Calculated properties

1. amorphous InGaZnO₄ with a low mass density of 4.75 g cm⁻³, Ga atom (neighbours O at 1.81, 1.82, 1.84 and 1.90 Å; nearest metal Ga at 3.08 Å), defect-free, quenched sample 8: HSE06 ΔSCF on r2SCAN geometries (remark: not checked against measurements; a learned potential made the glass) Ga 2p BE shift vs. mean Ga BE of the defect-free film -0.44 eV
2. Os (No. 194), free-standing wire, 0.55 nm across and running along [101̄0],, 8 atoms per repeat, 300 K, current along the wire: DFT-r2SCAN (remark: not checked against measurements; magnetic here, unlike the bulk, perhaps spuriously; functionals differ widely on its moments; its moments gain little, and may vanish with more k-points; a lower magnetic state may have been missed) ballistic quantum conductance at ΔE_F = -0.2 eV 3.52 G₀, ballistic quantum conductance at ΔE_F = -0.1 eV 4.10 G₀, ballistic quantum conductance at ΔE_F = +0.1 eV 4.83 G₀, ballistic quantum conductance at ΔE_F = +0.2 eV 4.41 G₀
3. nickel silicide (NiSi) (No. 62), Cu replacing Ni (Cu_Ni), rich limits set by the pure elements or spontaneous vacancies, ignoring other compounds: optB86b-vdW on r2SCAN geometries (remark: not checked against measurements) defect formation energy of dissolved Cu, Ni-rich chemical potentials, bulk Cu reference 1.34 eV, defect formation energy of dissolved Cu, Si-rich chemical potentials, bulk Cu reference 0.36 eV
4. HfCl4 adsorbed on chlorinated rutile TiO2(110), with 2.6 terminal Cl and 2.6 bridging Cl per nm², coverage 0.87 per nm², intact: r2SCAN+rVV10 Q_Bader(adsorbate), net 0.10 e, adsorption-induced change in vacuum level, ΔE_vac 0.67 eV
5. amorphous In-Ga-Zn oxide (In:Ga:Zn = 3:1:2), O atom (bonded to 1 In, 1 Ga and 1 Zn; 3.77 Å from the defect) at interstitial H (charge +1; as a hydroxyl; nearest metals In at 2.6 Å, In at 2.7 Å, In at 2.8 Å, Ga at 2.8 Å and In at 2.9 Å): DFT-r2SCAN (remark: not checked against measurements; a learned potential made the glass; without the cell's charged background, about 0.2 eV higher per unit of positive charge; with the core hole its sign may differ) initial-state ΔBE(O 1s) vs. the O mean in the defect-free film -0.14 eV, initial-state O 1s core-level binding energy shift relative to the same atom in the defect-free structure 0.20 eV
6. a Si dangling bond (backed by three Si) with As in place of the Si near the interface of SiO2 on Si0.75Ge0.25(001) strained to Si, 0.8 Å into the Si0.75Ge0.25 from interface 2: DFT-HSE06 (remark: one site in one model; shallow levels aren't counted) defect charge q stable over the whole Si₀.₇₅Ge₀.₂₅ bandgap 0.00 e
7. amorphous Si₃N₄ with 4.3 NH₂ and 4.3 NH per 100 Å² of surface, reaction [C4H11O3Si]* + Mo(CO)6 → [C4H11O3Si]Mo(CO)5* + CO at a full inhibitor layer of butyltrihydroxysilane (bound by Si(nBu)(OH)3 + NH2* → SiC4H11O3* + NH3; 3.4 per nm²), less one molecule per cell,, 1.16 nm² cell: HSE06-D3(BJ)//r2SCAN+rVV10 (remark: not checked against measurements; an unconfirmed saddle; its edge-sharing tetrahedra may be unusually reactive; one patch of a glass that a learned potential made; the reference layer relaxed to a lower form; the slab has a lower form) transition-state energy relative to the separated reactants 0.66 eV, activation energy from the adsorbed state 1.53 eV
8. unsupported (110) nanosheet comprising 6 cationic layers of t-HfO₂ (P42/nmc), indexed on a 3.6 × 3.6 × 5.2 Å cell, with 1 × (3 O replaced by 2 N) on each face per 26 Å² cell: LDA on r2SCAN+rVV10 geometries (remark: not checked against measurements; it may have no barrier to the lower form; only metastable) surface formation energy (mean of both faces, relative to the crystal and free NH3 and H2O at 0 K) 5.12 J m-2, energy measured from bulk monoclinic (P21/c) and reservoirs of free NH₃ and H₂O at 0 K 1500.7 meV per cation, absolute difference in E_vac between the top and bottom surfaces 0.00 eV
9. gas-phase reaction Sb(vinyl)3 → SbH(vinyl)2 + C2H2: transition-state theory on ωB97M(2)//PBE0-D3(BJ) (remark: not checked against measurements) log10(k∞/s⁻¹) at 200 °C -21.0, log10(k∞/s⁻¹) at 300 °C -14.9, log10(k∞/s⁻¹) at 400 °C -10.5
10. tetragonal (P42/nmc) Hf₀.₅Zr₀.₅O₂ co-doped with 6.25 at.% Lu and 6.25 at.% Ta (cation basis), stress-free, one quasi-random Hf14Zr14Lu2Ta2O64 cell: DFT-r2SCAN (remark: not checked against measurements) calculated VBM–CBM gap (counting any defect levels) 4.29 eV
11. H₂O₂ + Si₂H₆ → SiH₃(OOH) + SiH₄ (in water), undissociated molecules at 1 mol/L in pure water, no explicit solvent: DLPNO-CCSD(T)/CBS//B3LYP-D4 plus ωB97M-V/SMD solvation (remark: checked against only a few measurements) Gibbs free energy of reaction at 25 °C -61.1 kJ mol⁻¹
12. a-SiO₂ with OH coverage of 4.1 nm⁻², O atom (in a molecule with no bond to the surface; bonded to S; accepting an H bond from O; one of 2 alike) of intact adsorbed MeSO3H, coverage 0.69 per nm²: PBEsol ΔSCF on r2SCAN+rVV10 geometries (remark: not checked against measurements; one small patch, and a learned potential made the glass; the surface is metastable, as it has a lower form) shift in oxygen 1s binding energy from that of oxygen bonded to sulfur in methanesulfonic acid vapor -0.64 eV
13. SiO₂ film on the Si(001) substrate in model 3, O atom (bonded to 2 Si at 1.61 to 1.62 Å with an angle of 157°; 4.7 Å into the amorphous SiO2 from the interface) in a stack: r2SCAN ΔSCF on HSE06 geometries (remark: atoms' shifts narrowly missed their lab check; one small model of the interface) ΔBE(O 1s) vs. the amorphous SiO₂ interior mean 0.15 eV
14. gaseous PbBr2, name: lead dibromide: ωB97X-D3(BJ) Pb partial atomic charge (Hirshfeld) 0.52 e, Hirshfeld charge per Br atom -0.26 e
15. α-Al₂O₃(0001), hydroxylated, 15.3 bridging OH groups/nm², reaction O-Hf(NEtMe)3* + H2O → O-Hf(NEtMe)2(OH)* + HNEtMe (co-reactant's ligand exchange; following O-H* + Hf(NEtMe)4 → O-Hf(NEtMe)3* + HNEtMe; the grafted Hf is bonded to one O and two OH of the surface), 1.37 nm² cell: ωB97M-V//r2SCAN+rVV10 (remark: not checked against measurements) adsorption energy before reaction (negative if bound) -0.61 eV, reaction energy with both reactants and products at infinite separation -0.65 eV, reaction energy ΔE, separated reactants → separated products, at the most favorable site found -0.74 eV, energy of the adsorbed products relative to the separated reactants, before desorption -1.28 eV, product desorption energy 0.63 eV
16. diamond cubic Si, C–S defect pair (Cᵢ–S_Si), net spin 1 μB at charge +1 and 0 μB at charge 0: DFT-r2SCAN (remark: the same atoms are lower as another defect; one charge would lose its carrier to a band) total mass-weighted distortion ΔQ (+1/0) 0.86 amu^½ Å, maximum atomic displacement between charge states +1 and 0 0.07 Å
17. scission of chemisorbed CH₂C(CH)CH into adsorbed CH₂CCH and adsorbed CH on CsCl-type RuSi(110) with Ru/Si termination: optB88-vdW//rev-vdW-DF2 (remark: not checked against measurements) energy of reaction with all species adsorbed separately 0.13 eV
18. substrate-free Hf₀.₅Zr₀.₅O₂ film 6 cation layers thick, cut parallel to the (100) plane of the monoclinic P21/c crystal, Hf and Zr in alternate planes, with 3 H2O taken up on each face per 27 Å² cell: LDA on r2SCAN+rVV10 geometries (remark: not checked against measurements; some molecules are loosely bound and turn easily; sensitive to the arrangement of H) absolute difference in E_vac between the top and bottom surfaces 0.02 eV
19. GaAs (F-43m), Y on Ga's site at the coherent twin boundary on (111), a rotation twin, charge 0, relative to its site in the bulk: HSE06 on r2SCAN geometries (VASP) (remark: not checked against measurements) relative defect energy ΔE at a hexagonal (h) site 1.2 Å from the fault mid-plane towards the anion-polar face -0.071 eV, site energy ΔE in a cubic stacking environment, 2.0 Å from the centre of the planar defect towards the cation-terminated face -0.110 eV
20. wurtzite CoO(0001) with 5.7 bridging OH per nm² (a model of cobalt's native oxide), reaction MoF6 → MoF5* + F*, 1.40 nm² cell: r2SCAN+rVV10 (remark: other bonds change too; the saddle may be that of another motion) q_Bader of the reacting Co atom at the transition state 1.32 e, q_Bader of the reacting O atom at the transition state -0.95 e, q_Bader of the reacting Mo atom at the transition state 3.04 e, q_Bader of the reacting F atom at the transition state -0.76 e
21. gas-phase dissociative ionization e⁻ + SeEtF → SeF⁺ + C2H5 + 2 e⁻: r2SCAN-D4//ωB97X-D3(BJ) (remark: not checked against measurements) thermodynamic threshold energy at 0 K 12.25 eV
22. the reaction Mo(N(CH3)2)4* → Mo(N(CH3)2)3* + N(CH3)2* on Mo(110) precovered with 1.7 N(CH3)2 per nm², 1.75 nm² cell: rev-vdW-DF2 (remark: this method missed its lab check on clean surfaces' barriers) transition-state energy relative to the adsorbed reactant 0.07 eV, E_TS − E(gas-phase reactant) -3.56 eV, transition-state energy relative to that on the clean surface, both referenced to the gas phase 0.40 eV
23. amorphous MoO3 with 4.1 OH per nm² (a model of molybdenum's native oxide), dichlorobis(cyclopentadienyl)hafnium adsorbed, 1.46 nm² cell: HSE06-D3(BJ)//r2SCAN+rVV10 (remark: not checked against measurements; one patch of a glass that a learned potential made) adsorption energy of the intact molecule, negative when bound -0.74 eV
24. clean Ru(0001) surface, reaction [I]* + Ru(EtCp)2 → EtCp* + [I]Ru(EtCp) (Ru(EtCp)2 = bis(ethylcyclopentadienyl)ruthenium) at a full inhibitor layer of iodoethane (bound by EtI → C2H4* + I* + ½ H2; 2.5 per nm²), 1.57 nm² cell: r2SCAN+rVV10 (remark: not checked against measurements; from a constrained structure, not a true saddle) transition-state energy relative to the separated reactants 2.24 eV, activation energy from the adsorbed state 3.22 eV